Simulation summary

At the r2SCAN+rVV10 level, NpI2Br2 in P2/m, #10 shows a field gradient Vzz (I) of 20.6 ×10²¹ V/m², a field gradient's asymmetry (I) of 0.19, a quadrupole coupling size (I) of 343 MHz, a highest NQR line (I) of 102 MHz, a field gradient Vzz (Br) of -13.1 ×10²¹ V/m² and a field gradient's asymmetry (Br) of 0.43. At the r²SCAN level, Ir4FeY2Ge3 in P-4m2, #115 shows a field gradient Vzz (Y) of -2.60 ×10²¹ V/m², a field gradient's asymmetry (Y) of 0.96, a field gradient Vzz (Fe) of 0.50 ×10²¹ V/m² and a field gradient's asymmetry (Fe) of 0.00. According to r²SCAN, Mo6W3NbTa2 in Immm, #71 has a field gradient Vzz (Ta) of -0.27 ×10²¹ V/m², a field gradient's asymmetry (Ta) of 0.07, a quadrupole coupling size (Ta) of 20.9 MHz, a highest NQR line (Ta) of 4.48 MHz, a field gradient Vzz (Nb) of 0.26 ×10²¹ V/m² and a field gradient's asymmetry (Nb) of 0.02. At the r2SCAN+rVV10 level, ScCeRb2Se4 in P2/m, #10 shows a field gradient Vzz (Sc) of 0.88 ×10²¹ V/m², a field gradient's asymmetry (Sc) of 0.50, a quadrupole coupling size (Sc) of 4.68 MHz and a highest NQR line (Sc) of 0.976 MHz. According to r²SCAN, Sn3Ti5Si in P6_3/mcm, #193 has a field gradient Vzz (Sn) of -12.6 ×10²¹ V/m², a field gradient's asymmetry (Sn) of 0.53, a field gradient Vzz (Si) of 3.53 ×10²¹ V/m² and a field gradient's asymmetry (Si) of 0.00. According to r²SCAN, GaV6P in Pm-3, #200 has a field gradient Vzz (V) of -2.21 ×10²¹ V/m², a field gradient's asymmetry (V) of 0.92, a quadrupole coupling size (V) of 2.78 MHz, a highest NQR line (V) of 0.541 MHz, a field gradient Vzz (Ga) of 0.00 ×10²¹ V/m² and a field gradient Vzz (P) of 0.00 ×10²¹ V/m². According to r²SCAN, Sn3RhLa3Ge2 in P-62m, #189 has a field gradient Vzz (La) of 3.38 ×10²¹ V/m², a field gradient's asymmetry (La) of 0.05, a quadrupole coupling size (La) of 16.8 MHz, a highest NQR line (La) of 3.61 MHz, a field gradient Vzz (Rh) of 3.01 ×10²¹ V/m² and a field gradient's asymmetry (Rh) of 0.00. According to r²SCAN, CuRhSnS4 in Imma has a field gradient Vzz (Cu) of 1.04 ×10²¹ V/m², a field gradient's asymmetry (Cu) of 0.49, a quadrupole coupling size (Cu) of 5.52 MHz, a highest NQR line (Cu) of 2.87 MHz, a field gradient Vzz (Rh) of 2.53 ×10²¹ V/m² and a field gradient's asymmetry (Rh) of 0.73. At the r2SCAN+rVV10 level, Ca2La4Sb3N2 in I4/mmm shows a field gradient Vzz (Ca) of -5.34 ×10²¹ V/m², a field gradient's asymmetry (Ca) of 0.00, a quadrupole coupling size (Ca) of 5.26 MHz, a highest NQR line (Ca) of 1.13 MHz, a field gradient Vzz (La) of -24.8 ×10²¹ V/m² and a field gradient's asymmetry (La) of 0.41. According to r²SCAN, Zr6OS in R-3, #148 has a field gradient Vzz (Zr) of -5.35 ×10²¹ V/m², a field gradient's asymmetry (Zr) of 0.52, a quadrupole coupling size (Zr) of 22.7 MHz, a highest NQR line (Zr) of 6.51 MHz, a field gradient Vzz (O) of -0.25 ×10²¹ V/m² and a field gradient's asymmetry (O) of 0.00. According to r2SCAN+U, Mn2SrO6 in P-31m, #162 has a field gradient Vzz (Sr) of -4.42 ×10²¹ V/m², a field gradient's asymmetry (Sr) of 0.00, a quadrupole coupling size (Sr) of 32.6 MHz, a highest NQR line (Sr) of 5.43 MHz, a field gradient Vzz (Mn) of -2.76 ×10²¹ V/m² and a field gradient's asymmetry (Mn) of 0.00. At the r²SCAN level, Pb2RbIO6 in P2_1/c, #14 shows a field gradient Vzz (Rb) of -7.68 ×10²¹ V/m², a field gradient's asymmetry (Rb) of 0.73, a quadrupole coupling size (Rb) of 24.8 MHz, a highest NQR line (Rb) of 13.4 MHz, a field gradient Vzz (Pb) of 14.1 ×10²¹ V/m² and a field gradient's asymmetry (Pb) of 0.89. According to r²SCAN, LaCaSr2O4 in P2/m, #10 has a field gradient Vzz (Ca) of 0.62 ×10²¹ V/m², a field gradient's asymmetry (Ca) of 0.50, a quadrupole coupling size (Ca) of 0.612 MHz, a highest NQR line (Ca) of 0.128 MHz, a field gradient Vzz (La) of -6.52 ×10²¹ V/m² and a field gradient's asymmetry (La) of 0.61. According to r²SCAN, Au2Mg4Sr in P4_2/mnm, #136 has a field gradient Vzz (Sr) of -1.12 ×10²¹ V/m², a field gradient's asymmetry (Sr) of 0.18, a quadrupole coupling size (Sr) of 8.29 MHz, a highest NQR line (Sr) of 1.38 MHz, a field gradient Vzz (Mg) of 1.08 ×10²¹ V/m² and a field gradient's asymmetry (Mg) of 0.66. According to r²SCAN, RhNa3H6 in Pnma, #62 has a field gradient Vzz (Rh) of 1.68 ×10²¹ V/m² and a field gradient's asymmetry (Rh) of 0.40. At the r2SCAN+U level, AgCoF5 in C2/m shows a field gradient Vzz (Ag) of -15.8 ×10²¹ V/m², a field gradient's asymmetry (Ag) of 0.02, a field gradient Vzz (Co) of 19.5 ×10²¹ V/m², a field gradient's asymmetry (Co) of 0.02, a quadrupole coupling size (Co) of 198 MHz and a highest NQR line (Co) of 42.4 MHz.